Computed values

Compound & Theory & Remark & Static (relaxed-ion) inverse interfacial capacitance [m²/F] & Added EOT (electronic + ionic response) [Å] \\
\hline
P41212 SiO2(001)/P42/mnm MoO2(001) stack & r2SCAN+rVV10 & an idealized interface; this method failed its lab check & -0.9 & -0.3 \\
P63mc BeO(11-20) on P63/mmc Ti(10-10) & r2SCAN+rVV10 & an idealized interface; this method failed its lab check & -1.2 & -0.4 \\
Pca21 ZrO2(100)/P42/mnm MoO2(001) stack & r2SCAN+rVV10 & an idealized interface; this method failed its lab check & 2.1 & 0.7 \\
C2/m Al2O3(100)/Im-3m Ta(110) stack & r2SCAN+rVV10 & an idealized interface; this method failed its lab check & -0.8 & -0.3 \\
P41212 SiO2(101)/1L SnS2 stack, which rearranged & r2SCAN+rVV10 & an idealized interface; this method failed its lab check & -0.7 & -0.3 \\
Pnma LaScO3(100)/Im-3m Fe(110) stack & r2SCAN+rVV10 & an idealized interface; this method failed its lab check & -0.2 & -0.1 \\
P42/nmc HfO2(001) (distorted by relaxation)/Pnma NiSi(001) stack & r2SCAN+rVV10 & an idealized interface; this method failed its lab check & -0.7 & -0.2 \\
Pca21 ZrO2(110)/Fm-3m Pd(111) stack & r2SCAN+rVV10 & an idealized interface; this method failed its lab check & 0.7 & 0.2 \\